Al$_{3}$Ag$_{3}$Ni$_{2}$ [P4mm] by GGA-PBE (remark: doubtful: it includes the strain energy of another functional's geometry) → ΔH$_{f}$ -0.08 eV per atom
Hf$_{3}$Si$_{3}$N$_{8}$ [C2] by GGA-PBEsol → ΔH$_{f}$ -1.34 eV per atom
W4S5Se3 [Cm], Cm order with 55% unlike pairs by LAK (remark: doubtful: it includes the strain energy of another functional's geometry) → ΔH$_{f}$ -0.71 eV per atom
ZrFeLa$_{2}$S$_{6}$ [Fm-3m] by PW91 (remark: doubtful: it includes the strain energy of another functional's geometry) → ΔH$_{f}$ -1.44 eV per atom
GeSiN$_{2}$O [Cc] by GGA-PBE → ΔH$_{f}$ -1.09 eV per atom
barium cuprate [Cmcm] by r2SCAN+rVV10 (remark: doubtful: it includes the strain energy of another functional's geometry) → ΔH$_{f}$ -1.93 eV per atom
AlTa$_{6}$SiC$_{4}$ [P-6m2] by GGA-PBE → ΔH$_{f}$ -0.59 eV per atom
Sn$_{2}$TiC$_{3}$ [P3m1] by GGA-PBE (remark: doubtful: it includes the strain energy of another functional's geometry) → ΔH$_{f}$ 1.08 eV per atom